the reaction NiI2* → NiI* + I* on Ni/Si-terminated NiSi(010) (axes b < a < c) by RPBE//rev-vdW-DF2 -> E_a from the adsorbed reactant 0.16 eV
*CCO → *C2 + *O on Mo(321) predosed with oxygen to 18.9 atoms nm⁻², in-plane cell area 1.11 nm² by RPBE//rev-vdW-DF2 (remark: the surface itself rearranges; the layer rearranges into a lower form than its reference; an adsorbed state may be short-lived; the layer has a lower arrangement that the search missed; the barrier may be too high, as the path starts above the reactants' lowest state; counts from the reactant's rearranged layer; the top may be too high, as its layer is in a higher form than the reactant's; may include a further rebuilding of the surface) -> E_a from the adsorbed reactant 4.20 eV
dissociation of adsorbed HCOOH into adsorbed HCO and adsorbed OH on Rh(111) bearing 1.9 acetylacetonate ligands per nm², 1.57 nm² cell, acac: acetylacetonate by rev-vdW-DF2 (remark: this method missed its lab check on clean surfaces' barriers) -> E_a from the adsorbed reactant 0.38 eV, reverse barrier height, E_b,rev, from products at infinite separation on the surface 0.45 eV
the reaction RuCp2* → Ru(cyclo[CCHCHCHCH])(Cp)* + H* on Ru(10-15) precovered with 8.9 CO per nm², 1.69 nm² cell by RPBE//rev-vdW-DF2 (remark: an adsorbate's ring lies on the surface, and has nearly left its metal; the reactant is unbound in this method, so this means little) -> E_a from the adsorbed reactant 0.99 eV
elementary step H2O* → OH* + H* on O-covered Ir(211) with 9.1 preadsorbed O atoms per nm², in-plane cell area 1.09 nm² by r²SCAN+rVV10//rev-vdW-DF2 (remark: the same calculation in rev-vdW-DF2 missed its lab check on clean surfaces' barriers; the layer has a lower arrangement that the search missed; the search may have missed a lower arrangement of the layer) -> E_a from the adsorbed reactant 1.46 eV, E_TS − E(gas-phase reactant) 0.12 eV, transition-state energy relative to that on the clean surface, both referenced to the gas phase 0.33 eV
reaction Pt(CH3)3(Cp)* → Pt(cyclo[CCHCHCHCH])(CH3)3* + H* on Si-terminated PtSi(011) (axes b < a < c) precovered with 3.8 N(CH3)2 per nm², in-plane cell area 1.58 nm² by RPBE//rev-vdW-DF2 (remark: the reactant is unbound in this method, so this means little) -> E_a from the adsorbed reactant 2.13 eV
the reaction C2H2* → 2 CH* on Al-terminated D023-ZrAl3(110) by rev-vdW-DF2 (remark: this method missed its lab check) -> E_a from the adsorbed reactant 1.10 eV, E_TS − E(gas-phase reactant) -1.42 eV
Si3H8(ads) → SiH3SiH2(ads) + SiH3(ads) on the Si-terminated (110) surface of Mo3Si at a N(CH3)2 precoverage of 3.7 nm⁻², in-plane cell area 1.35 nm² by optB88-vdW//rev-vdW-DF2 (remark: the same calculation in rev-vdW-DF2 missed its lab check on clean surfaces' barriers; the layer rearranges into a higher form than its reference, and a lower one may exist; an adsorbate has partly split; the search may have missed a lower arrangement of the layer) -> E_a from the adsorbed reactant 0.26 eV, reverse barrier height, E_b,rev, from products at infinite separation on the surface 0.90 eV
on Ni(111), the step BH2OC(CH3)(CHC(CH3)(O))(a) → acac(a) + BH2(a), acac: acetylacetonate by optB88-vdW//rev-vdW-DF2 (remark: the same calculation in rev-vdW-DF2 missed its lab check; a lower, chelated state may have been missed) -> E_a from the adsorbed reactant 0.78 eV
the reaction SiH3SiHSiH3* → SiH3SiH* + SiH3* on Si-terminated TiSi(210) (axes b < c < a) by optB88-vdW//rev-vdW-DF2 (remark: the same calculation in rev-vdW-DF2 missed its lab check; an adsorbate has partly split) -> E_a from the adsorbed reactant 0.50 eV
formation of SiHCl2* and H* from SiH2Cl2* on the Co/Si-terminated CoSi(100) slab with CO preadsorbed at a surface density of 3.4 nm⁻², in-plane cell area 1.17 nm² by RPBE//rev-vdW-DF2 -> E_a from the adsorbed reactant 0.32 eV, reverse barrier height, E_b,rev, from products at infinite separation on the surface 0.13 eV, E_TS − E(gas-phase reactant) -0.37 eV
reaction Si2H6* → SiH3SiH2* + H* on Si-terminated IrSi(011) (axes b < a < c) precovered with 2.5 CH2CHCH2 per nm², in-plane cell area 1.57 nm² by optB88-vdW//rev-vdW-DF2 (remark: the same calculation in rev-vdW-DF2 missed its lab check on clean surfaces' barriers; it may split as it lands; the saddle has no imaginary mode on a rigid slab; the saddle is mainly another motion than the bond's breaking) -> E_a from the adsorbed reactant 0.17 eV
the reaction SiHCl3* → SiHCl2* + Cl* on Ru/Si-terminated CsCl-type RuSi(110) precovered with 16.5 Ru per nm², 0.97 nm² cell by r²SCAN+rVV10//rev-vdW-DF2 (remark: the same calculation in rev-vdW-DF2 missed its lab check on clean surfaces' barriers; the program warned about an electronic state; an adsorbed state may be short-lived; it may split as it lands; the saddle is mainly another motion than the bond's breaking; further bonds break past the saddle) -> E_a from the adsorbed reactant 0.08 eV
rearrangement of Hf(NH)I4* into Hf(HI)NI3* on the Hf/N termination of HfN(100) by RPBE//rev-vdW-DF2 (remark: the path's real top is probably higher; only an estimate, as no saddle converged) -> E_a from the adsorbed reactant 2.03 eV
reaction cyclo[CH2CH2CH2CHCHCH]* → chd* + H* on Al/Ru-terminated RuAl(110), chd: 1,3-cyclohexadiene by r²SCAN+rVV10//rev-vdW-DF2 (remark: the same calculation in rev-vdW-DF2 missed its lab check; the slab's lower magnetic state isn't used) -> E_a from the adsorbed reactant 0.20 eV
loss of a C atom from CCHCHCHCC* to the Pt(111) surface, leaving CCHCHCHC* + C* by r²SCAN+rVV10//rev-vdW-DF2 (remark: the same calculation in rev-vdW-DF2 missed its lab check) -> E_a from the adsorbed reactant 1.15 eV
reaction Ti(N(CH3)2)Cl2* → Ti(N(CH3)2)Cl* + Cl* on Si/Ti-terminated C54-TiSi2(131) (axes a < b < c) by optB88-vdW//rev-vdW-DF2 (remark: the same calculation in rev-vdW-DF2 missed its lab check) -> E_a from the adsorbed reactant 0.85 eV
*CH3O → *CH3 + *O on NiAl(100) (Al-terminated) by optB88-vdW//rev-vdW-DF2 (remark: the same calculation in rev-vdW-DF2 missed its lab check) -> E_a from the adsorbed reactant 1.48 eV
reaction Rh(Me-amd)(CO)* → Rh(Me-amd)* + CO* on Si-terminated MnP-type RhSi(011) (axes b < a < c) precovered with 15.2 Si per nm², 1.58 nm² cell, Me-amd: N,N'-dimethylacetamidinate by optB88-vdW//rev-vdW-DF2 (remark: the same calculation in rev-vdW-DF2 missed its lab check on clean surfaces' barriers; the surface itself rearranges; an adsorbed state may be short-lived; the barrier may be far too high, as the path may not begin at the reactant's lowest pose) -> E_a from the adsorbed reactant 0.86 eV
reaction Cu(hfac)(cod)* → Cu(cyclo[CCH2CH2CHCHCH2CH2CH])(hfac)* + H* on Al-terminated θ-CuAl2(001) precovered with 15.9 Al per nm², 1.83 nm² cell, cod: 1,5-cyclooctadiene, hfac: hexafluoroacetylacetonate by rev-vdW-DF2 (remark: this method missed its lab check on clean surfaces' barriers; the surface itself rearranges) -> E_a from the adsorbed reactant 1.59 eV, E_TS − E(gas-phase reactant) -1.32 eV
reaction TiCpCl3* → Ti(cyclo[CCHCHCHCH])Cl3* + H* on Al-terminated Al3Ti(110) precovered with 7.1 CH3 per nm², in-plane cell area 1.4 nm² by RPBE//rev-vdW-DF2 (remark: an adsorbed state may be short-lived; the layer has a lower arrangement that the search missed; the search may have missed a lower arrangement of the layer; the layer is metastable; the reactant is unbound in this method, so this means little) -> E_a from the adsorbed reactant 3.93 eV
reaction Si2H6* → 2 SiH3* on Si-terminated tetragonal MoSi2(112) precovered with 2.4 (CH3)3CN per nm², in-plane cell area 1.65 nm² by r²SCAN+rVV10//rev-vdW-DF2 (remark: the same calculation in rev-vdW-DF2 missed its lab check on clean surfaces' barriers) -> E_a from the adsorbed reactant 1.25 eV, reverse barrier height, E_b,rev, from products at infinite separation on the surface 2.11 eV, E_TS − E(gas-phase reactant) 0.91 eV
CH2CCHCCH* → CH2CCHC* + CH* step on the ScSi(010) slab with Sc and Si in its terminating layer (bulk axis order c < a < b) by r²SCAN+rVV10//rev-vdW-DF2 (remark: the same calculation in rev-vdW-DF2 missed its lab check) -> E_a from the adsorbed reactant 1.14 eV, E_TS − E(gas-phase reactant) -2.67 eV
reaction Al(EtCp)I2* → AlI2* + (EtCp)* on Al-terminated Ni2Al3(10-11) by rev-vdW-DF2 (remark: this method missed its lab check; an adsorbate's ring lies on the surface, and has nearly left its metal) -> E_a from the adsorbed reactant 0.53 eV